Calculated properties

compound, space group, theory, result
thallium silver copper telluride Tl2AgCuTe2, "P4/nmm, #129", HSE06, theoretical band gap 0.63 eV
potassium palladium rhodium fluoride KPdRhF6, "P4mm, #99", r2SCAN, largest atomic moment 1.05 μB; magnetisation 0.00 T; size of the spin polarisation at Fermi level 0.0 %; lead of parallel spins over the best other order -112 meV per magnetic atom
wurtzite AlP, -, HSE06, volume 20.6 Å³/atom
cesium lithium yttrium antimonide Cs2LiYSb2, "P-4m2, #115", r2SCAN, formation energy -0.91 eV/atom